First-principles data

VASP (PBEsol with hybrid band edges) run on CuI with dopant densities of 10^15 cm⁻³ for Li and 10^19.5 cm⁻³ for Ag after growth at 350 °C with anion share 1 finished: log₁₀(p/cm⁻³) = 19.48, log10 of the number of compensating elementary charges per cm³ = 17.9, base-10 logarithm of the equilibrium solubility in cm⁻³ = 21.44, dopant supersaturation = -0.240 eV
DFT-r2SCAN run on Ba3Cu2H8 [R-3m] finished: net magnetic moment μ = 0.00 Bohr magnetons per atom
DFT-HSE06 run on rock-salt CrN finished: calculated smallest valence-to-conduction band separation at the same k-point = 1.88 eV, ρ_calc = 6.17 g/cm3; vs experimental value: density = 6.12 g/cm³ (fcc)
Our DFT code (LDA) run on Ge in Si(001) under Te at Δμ = −0.51 eV finished: specific surface energy = 0.801 J/m², distance from a phase boundary = 0.57 eV, seg. energy = -0.0191 eV
Our DFT code (PBEsol) run on Ge: germanium with 2 O added and 1 Ge removed, in charge state −2, structure 118656 finished: ΔE vs. initial structure = -0.13 eV
PET-OMat corrected by r²SCAN+rVV10, by classical dynamics run on Na3ErCl6 [P-31c], element: Na, temperature: 600, vacancies: 2 finished: log10 of the Na tracer diffusion coefficient (or its upper bound) at 600 K with 2% Na vacancies, from MD with a DFT-corrected potential = -6.35 cm²/s, logarithm of the sodium ion conductivity (or its upper limit) at 600 K with 2% vacancies on the sodium sublattice = -1.60 log₁₀ of S/cm, activation energy of sodium self-diffusion with 2% vacancies on the sodium sublattice from molecular dynamics with a DFT-corrected interatomic potential = 0.53 eV
DFT-r2SCAN run on NpSb2 [Cmce] finished: ρ_calc = 9.23 g/cm3, energy above the convex hull of competing phases = -68 meV per atom, cohesive energy E_c = 3.89 eV per atom, DOS at the Fermi level = 0.26 per eV per atom
DFT-r2SCAN run on KLaSe2 [R-3m] finished: ρ_calc = 4.30 g/cm3, energy above the convex hull of competing phases = -124 meV per atom, cohesive energy E_c = 4.57 eV per atom
r²SCAN+rVV10 run on Ca2(O2)Cl2 [C2/m] finished: volume = 19.6 Å³ per atom
DFT-HSE06 run on RaPTe3 [P21/c] finished: calculated band gap E_g = 1.68 eV
DFT-r2SCAN run on SrFe2P2 [I4/mmm] finished: volume = 17.7 Å³ per atom
HSE (33% exact exchange) defect energies in mass action run on SnS with 10^20.2 sodium dopant atoms per cubic centimetre, synthesized at 700 °C with the anion share set to 1 (remark: in holes, at the solubility limit) finished: log10 of the doping limit in cm⁻³ = 20.23
DFT-r2SCAN run on PrPO4 [P21/c] finished: ρ_calc = 5.21 g/cm3, energy above the convex hull of competing phases = -238 meV per atom
DFT-r2SCAN run on Rh2HfSn [I4/mmm] finished: net magnetic moment μ = 0.00 Bohr magnetons per atom
Our DFT code (LDA) run on Ti on 3-plane ZnSe on GaAs(110) finished: electron barrier height = 1.09 eV, work of separation per unit area = 1.22 J/m²
DFT-r2SCAN run on Hf4CS [P63/mmc] finished: formation enthalpy = -0.91 eV per atom